compound & symmetry & case & theory & remark & result \\
\hline
tetragonal AgCuCdSiSe$_4$ & I$\bar{4}$ & $\mathrm{F_{Se}}$ & DD-RSH-CAM & - & transition level above valence band (+1/0) 1.84 eV; transition level below conduction band (+1/0) 0.01 eV \\
monoclinic ordered AgGaTe$_{0.5}$Se$_{1.5}$ & C2 & $\mathrm{Sr_{Ag}}$ & HSE06 & - & transition level above valence band (+1/0) 1.35 eV; transition level below conduction band (+1/0) 0.01 eV \\
La3CuGeS7 & P63 & Al on Ge's site & r²SCAN with HSE06 band edges & further charges may be stable & transition level above valence band (0/-1) 0.42 eV; transition level below conduction band (0/-1) 2.29 eV \\
hexagonal MoTe$_2$ & P$\bar{6}$m2 & $\mathrm{Re_{Mo}}$, site 2h at 1/3 2/3 0.32 & r²SCAN+rVV10 with HSE06 band edges & - & transition level above valence band (+1/0) 0.83 eV; transition level below conduction band (+1/0) 0.44 eV; transition level above valence band (0/-1) 1.23 eV; transition level below conduction band (0/-1) 0.05 eV \\